First-principles data

amino-functionalized (001) facet of monoclinic-phase HfO2, carrying 3.8 NH2 bridges and 3.8 OH bridges per nm², surface O atom (bonded to H and 2 Hf; accepting an H bond from O; 0.3 Å below the adsorbate-free surface's top heavy atom) beside reacted Cl2 (split into Cl (on Hf) and Cl (on N)), at a coverage of 0.95/nm² | PBEsol ΔSCF on r2SCAN+rVV10 geometries (remark: its lab check passed, but had no case like this; the surface is metastable, as it has a lower form; other products may be lower) | core-level O 1s binding energy (from the vacuum level of the adsorbate-free surface, calibrated to one measured line): 536.48 eV | core-level O 1s binding-energy shift (relative to the substrate's own line): 1.66 eV